According to RPBE-D3//r²SCAN+rVV10, hexafluoroacetylacetone (enol) adsorbed on hydroxylated monoclinic HfO2(-111), with 2.3 terminal OH and 2.3 bridging OH per nm² (coverage 0.76 per nm², reacted: split into C5HO2F6 (on Hf) and H (on O), 1 O-H bond opened) (remark: not checked against measurements; other products may be lower) has a reactive adsorption energy from the gas (negative if exothermic) of -1.66 eV. According to HISS, the molecular N2 interstitial defect in amorphous GaZnO (Ga/Zn = 1/1) (site: beside a void, form at q = 0: N2 molecule, metal bonds: none on either N, E_C − E_F = 0 eV, reference: N2(g)) (remark: a learned potential made the glass; not checked against measurements; without dispersion; one site in one model) has a charged-state formation energy (q = 0) of 1.30 eV.